DFT results

According to r²SCAN+U, monoclinic Mg12Ni23O36V (No. 8) has a volume of 9.2 Å³ per atom. At the DD-r²SCANH with spin-orbit coupling level, tetragonal Cu2MgO4 (No. 88) shows an excess of the least direct gap over the band gap by DD-r2SCANH of 0.11 eV.